Computed values

When a pair of neutral Li and S atoms in vacuum (spin-polarized (unrestricted), lowest state found) is calculated with scalar-relativistic r2SCAN, the expectation value of S² (0.6 Å apart) is 0.76, the expectation value of S² (0.7 Å apart) is 0.76, the expectation value of S² (0.8 Å apart) is 0.76, the expectation value of S² (0.9 Å apart) is 0.76, the expectation value of S² (1 Å apart) is 0.75 and the expectation value of S² (1.1 Å apart) is 0.76. When monoclinic (P21/c) ZrO2 with Sr on 3.12% of the cation sites and compensating vacancies on 1.56% of the O sites (clamped to the polar phase's (001) plane at 0% biaxial strain, in its own lowest orientation, one quasi-random Zr31SrO63 cell) is calculated with r2SCAN meta-GGA (remark: not checked against measurements), the energy relative to the polar Pca21 film is -31.3 meV per formula unit.